Simulation summary

According to r²SCAN+rVV10, a surface Rh atom (bonded to 9 Rh, and to In of the adsorbate; 0.1 Å below the adsorbate-free surface's top heavy atom; one of 3 alike) beside intact adsorbed InCl3 on bare Rh(111) (coverage 1.01 per nm²) (remark: at best metastable, as a reacted form is lower) has a Rh-Rh bond length (min) of 2.59 Å, a length of the longest rhodium–rhodium bond of 2.78 Å and a rhodium–indium bond distance to the adsorbate of 2.70 Å. At the ωB97M-V/SMD//B3LYP-D4 level, the aqueous cleavage of the Zr-O bond of Zr(OH)3-OSi(OH)3 (a cluster model of a silicate of Zr) by H2O2 (keeping its O-O bond) (3 further explicit waters, etchant at 1 mol/L, a path on which the metal first binds the new group) (remark: this method missed its lab check; the metal has fewer neighbors than in many solids, so may react far more easily than its film; the metal may hold too few waters; ωB97M-V's barriers on metals are below measured ones; forms with a further bridge, which can be much lower, were left out) shows a gas-phase electronic energy term in the Gibbs free energy barrier ΔG‡ at 25 °C of 41.8 kJ/mol, a solvation contribution to the Gibbs free energy of activation (implicit solvent, 25 °C) of 12.0 kJ/mol, a zero-point component ΔE<sub>ZPE</sub> of the Gibbs activation energy at 25 °C of -0.9 kJ/mol, a thermal enthalpy correction to ΔG‡ (excluding ZPE) at 25 °C of -5.0 kJ/mol and a ΔG‡ − ΔH‡ at 25 °C (entropic term, −TΔS‡) of 9.0 kJ/mol. At the r2SCAN meta-GGA level, vacancy-mediated molybdenum diffusion in Ni<sub>2</sub>Al<sub>3</sub> (space group P-3m1, #164) (on Ni's site, paired with a vacancy of Ni) (remark: not checked against measurements; an upper bound; activation energies built on it missed their lab check) shows a migration barrier within the (001) plane of 2.60 eV, an upper-bound activation energy for migration in three dimensions of 3.31 eV and a highest transition-state energy among the impurity hops, referenced to the ground-state impurity–vacancy complex of 2.04 eV. According to PW6B95-D3(BJ)//ωB97X-D3(BJ), the reactant complex of the gas-phase abstraction Ir(Me-amd)(CO)2 + NH2 → Ir(CH3NC(CH3)NCH2)(CO)2 + NH3 (doublet; Me-amd: N,N'-dimethylacetamidinate) (remark: not checked against measurements) has an enthalpy at 298 K with respect to the infinitely separated reactants of -40.5 kJ/mol. According to r2SCAN meta-GGA, a Ga atom (bonded to 4 O; 2.70 Å from the defect) at interstitial H (charge -1; as H on metal; nearest metals In at 1.8 Å, In at 2.2 Å, Ga at 2.7 Å, Zn at 2.8 Å and Ga at 2.9 Å) in amorphous multicomponent oxide with In, Ga and Zn cations in a mole ratio of 2:1:2 (remark: such values missed their lab check; a learned potential made the glass; usually not the lowest form at this charge) has a ⁷¹Ga C_Q of 21.1 MHz and a quadrupole asymmetry parameter η of 0.54. According to DD-PBE0 on HSE06 geometries, a fluorine–oxygen defect pair (FO–ON) in sinoite (disilicon dinitride oxide) (charge +1, spin 1/2, about C1 symmetry, nucleus: O with 3 Si at 1.72 to 1.86 Å, part of the defect, 1.86 Å from the atom with the most spin) (remark: this charge is never the stable one) has a ¹⁷O isotropic hyperfine coupling constant of -164 MHz, an axial component of the ¹⁷O hyperfine tensor, (A∥ − A<sub>iso</sub>)/2 of -13.5 MHz, a ¹⁷O quadrupole coupling constant of 5.96 MHz and a Voronoi spin population of the atom of 0.108 electrons. At the harmonic transition-state theory on rev-vdW-DF2 level, the loss of one N(CH<sub>3</sub>)<sub>2</sub> ligand from Al(N(CH<sub>3</sub>)<sub>2</sub>)2(Me-amd)* to give Al(N(CH<sub>3</sub>)<sub>2</sub>)(Me-amd)* + N(CH<sub>3</sub>)<sub>2</sub>* on RuAl(110) (Al/Ru-terminated) (Me-amd: N,N'-dimethylacetamidinate) (remark: this method missed its lab check on barriers) shows a log10 of the forward rate coefficient in s⁻¹ at 200 °C of 7.0, a log10 of the forward rate coefficient in s⁻¹ at 300 °C of 8.0, a log10 of the forward rate coefficient in s⁻¹ at 400 °C of 8.7, a log₁₀(k_−1/s⁻¹), reverse step, per site with θ = 1 for each reacting adsorbate, T = 300 °C of 2.9 and a base-10 logarithm of the reactive sticking coefficient at 300 °C of 0.0. At the DD-r²SCAN level, a fluorine–hydrogen defect pair (F<sub>O</sub>–H<sub>i</sub>) in HfZrO<sub>4</sub> (HZO) (space group Pc, #7) (on the O site with 1 Hf + 2 Zr neighbours at a mean 2.11 Å, net spin 0 μB at charge +2 and 1 μB at charge +1) (remark: one charge is never the lowest (negative U); the pair isn't bound at some charges) shows a (+2/+1) charge transition level above the VBM of 5.54 eV and a (+2/+1) charge transition level below the CBM of 0.80 eV. At the HSE06 hybrid DFT level, a magnesium–zinc defect pair (MgIn–ZnIn) in bixbyite indium oxide (space group Ia-3, #206) (charge -1, spin 1/2, on the In site with 6 O at a mean 2.18 Å and the In site with 6 O at a mean 2.19 Å, about C1 symmetry, nucleus: O with 4 In at 2.15 to 2.25 Å, 2.71 Å from the atom with the most spin) (remark: this charge is never the stable one) shows a ¹⁷O isotropic hyperfine coupling constant of -8.14 MHz, an axial component of the ¹⁷O hyperfine tensor, (A∥ − A<sub>iso</sub>)/2 of -9.32 MHz, a ¹⁷O quadrupole coupling constant of -1.08 MHz, a η of 0.75, a Voronoi spin population of the atom of 0.050 electrons and a site-projected net spin of s character (PAW sphere) of 0.001 electrons. At the r2SCAN meta-GGA level, P diffusion along the (10-11)[1-210] symmetric tilt grain boundary in hcp Ru (remark: this method missed its lab check) shows a vacancy-mediated migration barrier of substitutional P on Ru sites along [1-210], as an P–vacancy pair of 2.08 eV, a vacancy-mediated migration barrier of substitutional P on Ru sites along [10-1-2], as an P–vacancy pair of 2.45 eV, an activation energy for migration of the P interstitial or interstitialcy along [1-210] of 1.34 eV and an activation energy for migration of the P interstitial or interstitialcy along [10-1-2] of 2.60 eV. According to HSE06 hybrid DFT, a near-interface V_Ga at HfO<sub>2</sub>/GaN(0001) (4.2 Å into the GaN from interface 2, the N face, (000-1), of GaN against HfO2, at a site bonded to 4 N) (remark: one site in one model; the defect moves or rebonds away from this site) has a total spin magnetic moment (q = +4) of 1 μB, a shortest distance between N atoms on opposite sides of the vacancy, charge state +4 of 1.11 Å and a Hirshfeld spin population of the most spin-polarized atom, N, charge state +4 of 0.74 μB. According to HSE06 hybrid DFT, a fluorine–vacancy defect pair (FO–VGa) in beta-gallium oxide (space group C2/m, #12) (on the Ga site with 4 O neighbours at a mean 1.84 Å and the O site with 3 Ga neighbours at a mean 1.91 Å, net spin 3 μB at charge +1 and 2 μB at charge 0, in a metastable form at charge +1) (remark: the carrier changes its orbital on the way; from an extrapolated curve; such barriers missed their lab check, and real ones can be far lower) has a classical activation energy for electron capture at charge +1, from the CC diagram of 0.94 eV and a Marcus activation energy for electron capture by the defect in charge state +1 of 1.28 eV. At the r²SCAN on r²SCAN+rVV10 geometries level, a surface O atom (bonded to H and 2 Hf; donating an H bond to O; 0.2 Å above the adsorbate-free surface's top heavy atom) beside reacted acetylacetone (enol) (split into C5H7O2 (on Hf) and H (on O)) on bare a-HfO<sub>2</sub> (coverage 0.84 per nm²) (remark: one small patch, and a learned potential made the glass; other products may be lower) shows a ground-state Bader charge of O of -1.34 e and a net Bader charge of the core-ionized oxygen atom, core-hole charge included of -0.81 e. According to DD-RSH-CAM, a platinum interstitial defect (Pt<sub>i</sub>) in c-boron arsenide (remark: a lower state may be missing; this method missed its lab check on levels) has a ZPL (e⁻ capture at q = +1) of 1.53 eV. According to r2SCAN meta-GGA, an In atom (neighbours O at 2.05, 2.08 and 2.13 Å; nearest metal Zn at 3.13 Å; 3.08 Å from the defect) with the most spin in its sphere at an O vacancy holding one H (charge 0; as H on metal; the missing O was bonded to 2 In and 2 Zn; nearest metals Zn at 1.8 Å, Zn at 2.1 Å, In at 2.5 Å, In at 2.8 Å and In at 3.1 Å) in amorphous In-Zn mixed oxide with a molar In-to-Zn ratio of 2:1 (remark: a learned potential made the glass; it may ionize in a larger cell; this form is never the stable one in HSE06) has a spin-up minus spin-down s-electron count in the atomic PAW sphere of 0.123 electrons, a n<sub>p</sub>↑ − n<sub>p</sub>↓ within the atomic PAW sphere of 0.070 electrons and an atomic d spin population ρ<sub>d</sub> within the PAW radius of 0.007 electrons. At the PBE0-D3(BJ) on r²SCAN+rVV10 geometries level, the reaction Sc-O + HF → Sc-F + H-O of one molecule with one Sc-O bond in amorphous Sc2O3 (at one 2.06 Å bond picked for a low transition state, with the attacked Sc bonded to 6 O, and the leaving O to 4 Sc at angles of 98°, 103° and 145° to the bond) (remark: a learned potential made the glass) shows a theoretical electronic gap of the cell at k = 0 before the gas molecule enters of 5.94 eV. According to r2SCAN meta-GGA, substitutional Zn at the Rh site of the Σ5 (310)[001] symmetric tilt grain boundary in CsCl-type RhAl (one solute atom per 0.84 nm²) (remark: not checked against measurements) has an effect of solute on work of separation, per solute atom, Rice-Wang (positive = cohesion-enhancing, negative = embrittling), ground-state solute site on either fracture surface of -1.60 eV, an areal change in separation energy caused by the solute, for the most favorable site on either fracture surface of -0.30 J/m^2 and a free-surface segregation energy ΔE<sub>seg</sub>^FS in RhAl, relative to the solute on a substitutional bulk site, for the most stable site on either fracture surface (negative = segregation favored) of -3.23 eV. At the PBEsol ΔSCF on r²SCAN+rVV10 geometries level, an O atom (in CO; bonded to C) of reacted CO (inserted into a surface Ge-Si bond) on Si0.5Ge0.5(100), with OH on each dimer's Si and H on its Ge, on alternate sides of the row (coverage 0.82 per nm²) (remark: one random arrangement of the alloy; other products may be lower; less sure, as electrons probably drifted into a level that the hole pulls down) shows a binding energy E<sub>b</sub> of the oxygen 1s level with respect to the vacuum level of the surface without adsorbates (calibrated to one measured line) of 535.41 eV. At the r2SCAN meta-GGA level, wurtzite ZnO doped with Ce (4.17% of cation sites), charge-compensated by cation vacancies (4.17% of cation sites) (stress-free, one quasi-random Zn44Ce2O48 cell) (remark: not checked against measurements) shows a static k value perpendicular to the c-axis at fixed strain of 10.46 and a static dielectric constant along c at fixed strain of 11.19. At the r²SCAN ΔSCF level, a Hf atom (bonded to 6 O at 2.04 to 2.47 Å and 1 H at 2.05 Å; bonded to the added H; 2.9 Å into the monoclinic HfO2(001) from the electrode's outer plane) at interstitial H (1.8 Å into the monoclinic HfO2(001) from the electrode's outer plane) in a stack of (001)-oriented monoclinic HfO<sub>2</sub> between (001)-oriented Ti<sub>3</sub>AlC electrodes (remark: atoms' shifts narrowly missed their lab check; one small model of the interface; the stack's own moments are left out; without the defect, a final state screened by an electron from the metal, up to 1 eV under the poorly screened one; a final state screened by an electron from the metal, up to 1 eV under the poorly screened one; the frozen core made Hf's shifts 21% too large in test molecules) shows a ΔE<sub>B</sub>(Hf 4f) relative to the same atom in the defect-free system of -0.01 eV. According to rev-vdW-DF2, N<sub>2</sub>H<sub>4</sub>* dissociation to NH<sub>2</sub>NH* + H* at the (100) surface of iridium (remark: not checked against measurements) has a ΔE<sub>r</sub> (each adsorbed species calculated separately) of -0.38 eV. According to r2SCAN meta-GGA, polar orthorhombic (Pca21) HfO2 with Ce on 12.5% of the cation sites ((111) film at -2% biaxial strain, one quasi-random Hf28Ce4O64 cell, uniform polarization reversal with the polar and spacer layers swapping roles) (remark: not checked against measurements) has an energy barrier to polarisation reversal, ΔE<sub>b</sub> of 39.2 meV per formula unit, an energy difference between the reversed and initial states at fixed dopant positions of 7.3 meV per formula unit and a c-axis spontaneous polarization, half the polarization change on switching of 48.9 μC/cm². At the r2SCAN meta-GGA level, InAlP<sub>2</sub> in the P-4m2 structure with 12.5% Mg occupancy of the Al sublattice (1.4×10²¹ cm⁻³) (ordered alloy, periodic array of neutral dopants, at the undoped r2SCAN lattice, no spin-orbit coupling) (remark: the same calculation in HSE06 missed its lab check) shows an optical m* for p-type carriers of 0.727 mₑ and an unscreened plasma frequency of 1.61 eV. According to HSE06 on r²SCAN geometries, interstitial Ni in amorphous Al<sub>2</sub>SiO<sub>5</sub> (mean over cells' lowest sites) (remark: not checked against measurements; a learned potential made the glass) has a (+2/+1) charge transition level above the VBM of 2.82 eV and a (+1/-1) charge transition level above the VBM of 4.34 eV. At the optB88-vdW//rev-vdW-DF2 level, IrCl3 adsorbed on Si-terminated IrSi(011) (axes b < a < c) precovered with 8.3 I per nm² (1.57 nm² cell) (remark: the same calculation in rev-vdW-DF2 missed its lab check on clean surfaces; the layer rearranges into a higher form than its reference, and a lower one may exist; it may split as it lands; a bond is so stretched that an adsorbate may be little more than its pieces; an adsorbed state may be short-lived; the clean surface was searched harder than the layer) shows a ΔE<sub>ads</sub> relative to the clean surface (positive = weaker adsorption) of 2.40 eV. At the LAK on r²SCAN geometries level, a Ga atom (bonded to 4 O; 2.64 Å from the defect) at interstitial H (charge -1; as a hydroxyl; nearest metals Zn at 2.4 Å, Zn at 2.4 Å, Zn at 2.4 Å, Ga at 2.6 Å and In at 2.7 Å) in amorphous multicomponent oxide with In, Ga and Zn cations in a mole ratio of 1:3:2 (remark: such values missed their lab check; a learned potential made the glass; metals trap two of the electrons, and in HSE06 such forms are almost never as stable as charge +1; includes a lasting rearrangement of the glass) shows a ⁷¹Ga C_Q of 12.0 MHz. At the HSE06 ΔSCF on r²SCAN+rVV10 geometries level, a surface C atom (bonded to 3 Si, and to Si of the adsorbate; 0.1 Å above the adsorbate-free surface's top heavy atom) beside reacted SiMe3Cl (split into C2H6ClSi (on C and Si) and CH3 (on Si)) on bare 4H-SiC(11-20) (coverage 0.93 per nm²) (remark: its lab check passed, but had no case like this; other products may be lower) shows a binding energy E<sub>b</sub> of the carbon 1s level with respect to the vacuum level of the surface without adsorbates (calibrated to one measured line) of 288.76 eV and a C 1s binding energy shift relative to the substrate peak of 0.87 eV. According to LAK on r²SCAN geometries, an O atom (bonded to 4 In; 3.94 Å from the defect) at interstitial H (charge -1; as H on metal; nearest metals In at 1.8 Å, In at 2.6 Å, In at 2.9 Å, In at 3.0 Å and In at 3.1 Å) in amorphous multicomponent oxide with In, Ga and Zn cations in a mole ratio of 10:1:1 (remark: such values missed their lab check; a learned potential made the glass; the structure isn't a minimum in HSE06; usually not the lowest form at this charge) has a ¹⁷O NMR quadrupolar coupling parameter C_Q of 1.55 MHz. At the ωB97M-V/SMD//B3LYP-D4 level, the aqueous cleavage of the Si-O bond of SiF3-OZr(OH)3 (a cluster model of a silicate of Zr) by water (helped by H3PO4) (3 further explicit waters, etchant at 1 mol/L, associative path) (remark: this method missed its lab check; includes the metal's uptake of water; the metal may hold too few waters; forms with a further bridge, which can be much lower, were left out) shows a ΔG<sub>PC</sub> relative to isolated reactants (T = 25 °C) of -43.7 kJ/mol. According to DFT (PBEsol), a 3-atom Fe cluster on bare RuO2(110) (lowest flat-lying form) (remark: the slab's magnetism may be an artefact) has a shortest Fe-Fe internuclear distance in the cluster of 2.27 Å, a shortest bond length to surface O of 1.85 Å, a total Bader charge of the cluster of 1.97 e, a net spin magnetization of the cluster by Hirshfeld partitioning of 9.2 μB and an adhesion energy relative to the free cluster frozen in its supported geometry (positive = bound) of 9.03 eV. According to r²SCAN on r²SCAN+rVV10 geometries, a surface N atom (bonded to 5 Ti, and to Si of the adsorbate; 0.1 Å above the adsorbate-free surface's top heavy atom) beside intact adsorbed SiCl2 on bare (100) face of TiN (coverage 0.86 per nm²) has a ground-state Bader charge of N of -2.03 e and a net Bader charge of the core-ionized nitrogen atom, core-hole charge included of -1.63 e. At the rev-vdW-DF2//r²SCAN+rVV10 level, the removal of one surface atom as NH3(g) on AlN(0001) with 75% of the surface Al atoms terminated by OH and 25% by H<sub>2</sub>O, after adsorption of 2.0 HF/nm² (1.00 nm² cell) (remark: not checked against measurements; a rebuilt layer, which a real surface needn't reach; an upper bound; the polar slab has an unscreened field; the starting surface has a lower form) shows an E<sub>rem</sub>, lowest value among the sites found, any ligands sourced from the surface of 0.38 eV.